DFT results

Mg2Ti3O8 (P63mc), -0.75% uniaxial strain along [0001]; PBEsol; volume: 10.8 Å³ per atom
SnPtS4 (P2/m); PBE (remark: doubtful: it includes the strain energy of another functional's geometry); formation energy: -0.39 eV per atom
wurtzite GaN (P63mc); GW (G0W0 from PBE); computed smallest direct gap: 2.542 eV; vs measured: band gap 3.39 eV (wurtzite, 298 K)
ordered Hf0.5Zr0.5O2 (P-4m2); optB88-vdW; computed smallest direct gap: 4.314 eV
Pb2ZrGeO6 (Pmm2); PBE; computed smallest direct gap: 1.966 eV
ordered In0.5Al0.5P (R3m), -2.4% uniaxial strain along [11-20]; r²SCAN; volume: 22.8 Å³ per atom
NiAg3 (P4/mmm); EAM (force field); volume: 15.9 Å³ per atom
Pb2HfTiO6 (R3m), +1% biaxial strain in the (11-20) plane; PET-OMat-S (machine-learned potential); volume: 13.8 Å³ per atom